When La4PdPtN4 [No. 65] is calculated with vdW-DF3-opt1 (remark: doubtful: it includes the strain energy of another functional's geometry), the ΔH_f is -1.40 eV/atom.
When HgIn2PbBr4 [No. 12] is calculated with DFT (PBEsol), the volume is 31.0 Å³ per atom.
When a neutral U vacancy in Cs2UO2Cl4 [C2/m] (36-atom cell, from the pure elements) is calculated with hybrid DFT (HSE06) (remark: doubtful: it includes the strain energy of another functional's geometry), the E_f is 17.20 eV.
We ran DFT (PBEsol) on the VCo3Ni4 (100) surface [No. 139] (6.9 Å thick) (remark: doubtful) and found that its density of states within about 0.2 eV of the Fermi energy is 1.253 states/eV per atom, its degree of spin polarisation around E_F is -52.85 % and its maximum site-projected spin moment is 1.869 μB.
When the Sr2CeO4 (100) surface [No. 55] (9.1 Å thick) is calculated with hybrid DFT (HSE06), the VBM depth below vacuum is 5.83 eV.
When MgMnZn6 [No. 38] is calculated with hybrid DFT (HSE06), the density of states within about 0.2 eV of the Fermi energy is 0.260 states/eV per atom, the degree of spin polarisation around E_F is -19.65 % and the maximum site-projected spin moment is 3.971 μB.
When substitutional Zn on the Ga site in Au9Ga2Bi [No. 191] (substituted fraction x = 1/6) is calculated with DFT (r2SCAN), the density of states within about 0.4 eV of the Fermi energy is 0.280 states/eV per atom.
We ran vdW-DF-cx on the RuIrCo3 (010) surface [No. 44] (3.5 Å thick) and found that its work function φ is 4.73 eV.